We ran DFT-HSE06 on the (11-20) surface of Ga2Al2NP3 in P3m1 (5.5 Å film) and found that its calculated VBM–CBM gap is 2.1 eV. When the (100) face of ordered In0.6Ga0.4As0.4Sb0.6 in I-4m2, tetragonal (t_film = 8.7 Å) is calculated with HISS, the calculated smallest direct gap is 1.095 eV. We ran DFT-HSE06 on the (010) surface of Ba2Ir2BGe2 in C2/m (6.4 Å film) and found that its density of states N(E) averaged over approximately E_F ± 0.2 eV is 0.295 states/eV per atom. We ran DFT-r2SCAN on the (110) surface of Ba2Rh in P42/mnm (10.1 Å film) and found that its WF is 2.1 eV. When the Au_Mg (q = 0) defect in intermetallic Mg2Au2Ag in P4/mbm, tetragonal (simulation box of 30 atoms) is calculated with vdW-DF2, the density of states N(E) averaged over approximately E_F ± 0.4 eV is 0.322 states/eV per atom. We ran DFT-r2SCAN on the V_Nb (q = 0) defect (site 4 of 4) in MoNb4CN4 in P3m1, trigonal (simulation box of 40 atoms) and found that its density of states N(E) averaged over approximately E_F ± 0.4 eV is 0.263 states/eV per atom. When the (11-20) face of ordered W0.5Mo0.5AlN2 in P3m1, trigonal (t_film = 4.5 Å) is calculated with DFT-r2SCAN, the average nearest-neighbor distance is 1.888 Å, the film thickness (nucleus to nucleus) is 3.604 Å and the smallest interatomic separation is 1.781 Å. We ran DFT (LDA) on the Ge_Si defect in high-pressure clinoenstatite (magnesium metasilicate) in C2/c, monoclinic (1 of 12 replaced) (remark: doubtful: it includes the strain energy of another functional's geometry) and found that its ΔE_sub is 3.7 eV.